* La<sub>3</sub>Y<sub>3</sub>Mg<sub>2</sub>InAl<sub>3</sub> (Imm2, no. 44): vdW-DF3-opt1 (remark: doubtful: it includes the strain energy of another functional's geometry) energy of mixing from LaYInAl and LaYMgAl in the F-43m structure -2.584 meV/atom
* La<sub>3</sub>Y<sub>3</sub>MgIn<sub>2</sub>Al<sub>3</sub> (Imm2, no. 44): vdW-DF3-opt1 (remark: doubtful: it includes the strain energy of another functional's geometry) energy of mixing from LaYInAl and LaYMgAl in the F-43m structure -2.610 meV/atom